Computed values

With GGA-PBE, we obtain for ordered Ti3Al0.75In0.25N (Im-3m) a volume of 14.3 Å³/atom.
With PET-MAD-S 1.6 (machine-learned potential), we obtain for ordered Hf0.5Zr0.25Ti0.25CuSi2 (I4mm) a volume of 14.8 Å³/atom.